Simulation summary

We ran r²SCAN on N substituting for O (site 4 of 7) in Mg4Zn3O7 [Imm2] (2.86% N) and found that its total magnetization of the cell is 1 Bohr magnetons and its maximum atom-resolved spin moment is 0.435 Bohr magnetons.

When iron at the iridium position in intermetallic RuIr₃ [Pm3̄m] (1 out of 24) is calculated with r2SCAN+rVV10 (remark: doubtful), the total magnetization of the cell is 2.88 Bohr magnetons.

We ran r²SCAN on niobium at the silicon position in beta-trisilicon tetranitride (Nb doping level: 4.17%) and found that its total magnetization of the cell is 1 Bohr magnetons.

We ran r²SCAN on ruthenium at the magnesium position in wurtzite magnesium telluride [P6₃mc] (1 out of 18) and found that its total magnetization of the cell is 2 Bohr magnetons and its maximum atom-resolved spin moment is 1.435 Bohr magnetons.

We ran LDA on a neutral manganese antisite on the cobalt site in intermetallic TiMnCoSn [F4̄3m] (32 atoms/cell) (remark: doubtful: the moment doesn't fit the electron count, so bands are partly filled on this k-mesh) and found that its total magnetization of the cell is 1.76 Bohr magnetons and its maximum atom-resolved spin moment is 1.353 Bohr magnetons.

We ran rev-vdW-DF2 on a neutral cadmium vacancy (site 5 of 6) in ordered CdSe₀.₅Te₀.₅ [Pmm2] (24 atoms/cell) (remark: doubtful) and found that its total magnetization of the cell is 0.005 Bohr magnetons and its maximum atom-resolved spin moment is 0.001 Bohr magnetons.

When Sb substituting for Mg in orthorhombic MgSiN2 [Pna21] (25% Sb) is calculated with r²SCAN, the total magnetization of the cell is 1 Bohr magnetons and the maximum atom-resolved spin moment is 0.144 Bohr magnetons.

When iridium at the zirconium position in reidite (zirconium(IV) silicate) [I4₁/a] (1 out of 8) is calculated with rVV10, the total magnetization of the cell is 0.999 Bohr magnetons and the maximum atom-resolved spin moment is 0.653 Bohr magnetons.

We ran HSE06+D3(BJ) on P substituting for S (site 2 of 2) in Ga3Se2S [P3m1] (1 in 6) (remark: doubtful) and found that its total magnetization of the cell is 1 Bohr magnetons.

When scandium at the strontium position in monazite-type strontium selenate (1 out of 4) is calculated with PBEsol+SOC, the total magnetization of the cell is 1 Bohr magnetons, the maximum atom-resolved spin moment is 0.282 Bohr magnetons and the maximum magnitude of the site-projected orbital moment is 0.001 Bohr magnetons.

When cobalt at the copper position in CuGa₃As₂Se₂ [P4̄m2] (1 out of 4) is calculated with r²SCAN (remark: doubtful: the moment doesn't fit the electron count, so bands are partly filled on this k-mesh), the total magnetization of the cell is 2.358 Bohr magnetons and the maximum atom-resolved spin moment is 2.052 Bohr magnetons.

We ran PBEsol on a neutral barium vacancy (next to 2 Br, 2 Sb and 2 Se) in Ba₄SbSe₂Br [I4/mmm] (32 atoms/cell) (remark: doubtful: the moment doesn't fit the electron count, so bands are partly filled on this k-mesh) and found that its total magnetization of the cell is 0.713 Bohr magnetons and its maximum atom-resolved spin moment is 0.164 Bohr magnetons.

We ran PBEsol on Ti substituting for Cu in delafossite CuAlO2 [R-3m] (1 in 13) and found that its total magnetization of the cell is 2.927 Bohr magnetons and its maximum atom-resolved spin moment is 1.092 Bohr magnetons.

When magnesium at the lead position in pyrite-type plumbic oxide (Mg doping level: 25%) is calculated with TPSS, the total magnetization of the cell is 2.016 Bohr magnetons and the maximum atom-resolved spin moment is 0.283 Bohr magnetons.

We ran AM05 on Ga substituting for Sn in Sn6SiO8 [I-4m2] (1 in 12) and found that its total magnetization of the cell is 0.996 Bohr magnetons and its maximum atom-resolved spin moment is 0.312 Bohr magnetons.

When W substituting for Lu in zircon-type LuVO4 [I41/amd] (25% W) is calculated with rev-vdW-DF2+U, the total magnetization of the cell is 2.999 Bohr magnetons and the maximum atom-resolved spin moment is 1.825 Bohr magnetons.

When Na substituting for Ca (site 1 of 3) in SrCa5O6 [C2/m] (1 in 15) is calculated with HSE06 (remark: doubtful), the total magnetization of the cell is 1 Bohr magnetons.

We ran PBEsol on platinum at the rhodium position in bismuth rhodium fluoride BiRhF₆ [R3̄] (1 out of 4) and found that its total magnetization of the cell is 1 Bohr magnetons and its maximum atom-resolved spin moment is 0.568 Bohr magnetons.

When carbon at the nitrogen position (site 1 of 4) in gallium aluminum nitride GaAl₆N₇ [Imm2] (C doping level: 7.14%) is calculated with revTPSS, the total magnetization of the cell is 1 Bohr magnetons and the maximum atom-resolved spin moment is 0.312 Bohr magnetons.

When nitrogen at the oxygen position (site 4 of 4) in TiSi₃O₈ [P2/m] (N doping level: 12.5%) is calculated with WC, the total magnetization of the cell is 1 Bohr magnetons and the maximum atom-resolved spin moment is 0.554 Bohr magnetons.

We ran r²SCAN on Al substituting for V in Ni3V2O8 [Cmce] (1 in 4) and found that its total magnetization of the cell is 10 Bohr magnetons and its maximum atom-resolved spin moment is 1.619 Bohr magnetons.

We ran TASK on Te substituting for Cl (site 2 of 3) in Na4AgCl5 [C2/m] (1 in 15) and found that its total magnetization of the cell is 1 Bohr magnetons and its maximum atom-resolved spin moment is 0.390 Bohr magnetons.

We ran r2SCAN+D3(BJ)-ATM on silicon at the nitrogen position (site 2 of 5) in ordered Sc₀.₈₇₅In₀.₁₂₅N [Pmmm] (1 out of 16) (remark: doubtful) and found that its total magnetization of the cell is 0.375 Bohr magnetons and its maximum atom-resolved spin moment is 0.110 Bohr magnetons.

We ran PBEsol+SOC on iron at the magnesium position (site 2 of 2) in magnesium orthovanadate [Cmce] (1 out of 6) and found that its total magnetization of the cell is 3.998 Bohr magnetons, its maximum atom-resolved spin moment is 3.464 Bohr magnetons and its maximum magnitude of the site-projected orbital moment is 0.125 Bohr magnetons.